First-principles data

ZrSnS2Se2 (Pm), sheet, 1 layer | PBE+D3(BJ) (remark: doubtful) | E$_{vac}$ − E$_{F}$ 5.98 eV
SiCO$_{4}$ (C222$_{1}$, no. 20) | PBE | heat of formation -1.80 eV/atom
ZrHf$_{2}$Se$_{3}$S$_{3}$, two-dimensional crystal | WC (remark: doubtful: it includes the strain energy of another functional's geometry) | alloy formation energy referenced to the corresponding Hf$_{2}$ZrSe$_{6}$ and Hf$_{2}$ZrS$_{6}$ sheets -0.698 meV/atom
Cu2CdTiS4 (I-42m) | PBE0+D3(BJ) | calculated largest energy gap near the Fermi level 2.489 eV | calculated energy separation between the highest filled and lowest empty states 2.489 eV
Mg2AsI (R3m), (11-20) surface, 8.8 Å film | HSE06 | calculated smallest direct gap 2.084 eV
LiF | HSE06@PBE | calculated bandgap energy 11.04 eV [observed: band gap 14.4 eV]
Si$_{3}$C (R3m, no. 160), $\mathrm{B_{C}}$, x_B = 25% | PBE+D4 (remark: doubtful) | density of electronic states g(E) within roughly 0.4 eV on either side of the Fermi level 0.151 states/eV per atom
ordered Sc$_{0.125}$Al$_{0.875}$N (Pm, no. 6), $\mathrm{Sc_{Al}}^{0}$ (site 4 of 7), supercell size: 32 atoms, reference: pure elements | MACE-MPA-0 (machine-learned potential) | formation energy E$_{f}$ 0.04 eV
In$_{3}$P$_{2}$As (P3m1, no. 156), $\mathrm{In_{P}}^{0}$ (site 2 of 2), simulation box of 24 atoms | r²SCAN | calculated energy separation between the highest filled and lowest empty states 0.000 eV
β-Ge$_{3}$N$_{4}$ (P6$_{3}$/m, no. 176), $\mathrm{Vac_{N}}^{0}$ (site 2 of 2), simulation box of 28 atoms | PBE+D3(BJ) | calculated largest energy gap near the Fermi level 1.215 eV | calculated energy separation between the highest filled and lowest empty states 0.000 eV
ordered PbTe$_{0.25}$S$_{0.75}$ (Pm-3m, no. 221) | PBEsol (remark: doubtful: the cell and its end members may not have kept one structure) | energy relative to the composition-weighted average of PbS and PbTe in their Fm-3m forms 76.90 meV/atom
Ir$_{2}$Co (P-3m1, no. 164) | PBEsol | cell volume per atom 13.0 Å³/atom
K2HgO2 (I4/mmm), (100) surface, 5.8 Å film | HSE06@PBE | calculated bandgap energy 1.91 eV
TiSnSi2O8 (P3m1) | r²SCAN | electron effective mass m* 1.11 m_e
AgScGe (P-62m, no. 189) | PBE | density of electronic states g(E) within roughly 0.4 eV on either side of the Fermi level 0.246 states/eV per atom
FeB-type TiSi(010) surface, 5.5 Å thick film | LDA | density of electronic states g(E) within roughly 0.2 eV on either side of the Fermi level 0.641 states/eV per atom
PbMgSSe(11-20) surface (R3m, no. 160), 8.1 Å thick film | PBE | ionization energy 5.17 eV
wurtzite MgTe, $\mathrm{As_{Te}}$, substitution level 1/18 | MACE-MPA-0 (machine-learned potential) | energy of substitution 0.89 eV
Ag$_{3}$KSe$_{2}$(110) surface (C2/m, no. 12), 12.7 Å thick film | PBE | electron affinity 3.27 eV
ordered Ge$_{0.2}$Si$_{0.8}$ (R-3m, no. 166) | r2SCANh | calculated largest energy gap near the Fermi level 1.207 eV | calculated energy separation between the highest filled and lowest empty states 1.207 eV [observed: Ge0.2Si0.8 (alloy, amorphous): optical gap 1.62 eV (film, hydrogenated (a-Si1-xGex:H), glow discharge)]
ZnSnCTe (R3m), (11-20) surface, 5.7 Å film | PBEsol | density of electronic states g(E) within roughly 0.2 eV on either side of the Fermi level 0.360 states/eV per atom
CrSi$_{2}$ (I4/mmm, no. 139) | PBE | density of electronic states g(E) within roughly 0.4 eV on either side of the Fermi level 0.165 states/eV per atom
ordered TiSi$_{0.5}$Ge$_{0.5}$ (Pm, no. 6), $\mathrm{Vac_{Ti}}^{0}$ (site 6 of 8), supercell size: 32 atoms, reference: pure elements | MACE-MPA-0 (machine-learned potential) (remark: doubtful) | formation energy E$_{f}$ 1.24 eV
Al$_{5}$Mg (C2/m, no. 12) | PBE | lattice constant a 5.034 angstrom | b-axis lattice constant 8.781 angstrom | unit cell dimension c 4.987 angstrom | calculated density 2.529 g cm⁻³ | average nearest-neighbour interatomic distance 2.881 angstrom | average distance d$_{avg}$ from Mg to the 12 nearest atoms 2.916 angstrom